Computed values

DFT-r2SCAN predicts that the (010) surface plane of intermetallic LaAu (space group Cmcm) (22.7 Å thick film) has a work function of 2.7 eV.
DFT (LDA) predicts that a two-dimensional structure of BiAsSe2Te (space group R3m) (thickness 1 layer) has a hole mass (harmonic mean over directions) of 0.655 m_e.
DFT-PBE predicts that the (110) surface plane of MoReS2Te2 (space group Imm2) (10.2 Å thick film) has a surface energy of 0.4 J/m².
When bulk ZnTe (cubic, F-43m) is measured, the band gap is 2.26 eV (300 K). DFT-HSE06 predicts that the (110) surface plane of ZnTe (zinc telluride) (space group F-43m) (10.9 Å thick film) has a calculated smallest direct gap of 2.472 eV.
DFT-PBEsol gives a neutral Va_S center in B1 cadmium sulphide (S-rich environment, 32 atoms per supercell) a formation energy of 2.2 eV.
DFT-PBE predicts that CoNi3GeSi3 (space group Pm) has a density of states within about 0.4 eV of the Fermi level of 0.306 states/eV per atom.
DFT (LDA) predicts that a Ga_Al center in MoAlB MAB phase (25% Ga-doped) has a density of states within about 0.4 eV of the Fermi level of 0.235 states/eV per atom.
HSEsol gives the (11-20) surface plane of thallium indium phosphide (TlIn2P3) (space group P3m1) (8.4 Å thick film) an electron affinity of 4.0 eV.
SevenNet-0 (machine-learned potential) predicts that intermetallic Pt2CuAl6 (space group I4/mmm) has a shear modulus (Hill average) of 25.34 GPa, a Young's modulus (Hill average) of 70.64 GPa, an elastic constant C11 of 145.6 GPa, an elastic constant C12 of 77.30 GPa, an elastic constant C13 of 102.3 GPa and an elastic constant C33 of 148.9 GPa.
DFT-PBE gives titanium mercury lead carbide (Ti4HgPbC2) (space group P-6m2) a density of states within about 0.2 eV of the Fermi level of 0.396 states/eV per atom.
PBEsol+U gives a F_O center (site 1 of 2) in lead titanium ruthenium oxide (Pb2TiRuO6) (space group I4/m) (8.33% F-doped) a density of states within about 0.4 eV of the Fermi level of 0.345 states/eV per atom, a spin polarisation near the Fermi level of -47.57 %, a net spin moment of the cell of 2.977 μB and a largest spin moment on one atom of 0.865 μB.
RPBE predicts that a neutral Va_C center (site 1 of 2) in graphite (carbon) (space group P6_3/mmc) (36 atoms/cell) (remark: doubtful: the moment doesn't fit the electron count, so bands are partly filled on this k-mesh) has a net spin moment of the cell of 0.758 μB and a largest spin moment on one atom of 0.087 μB.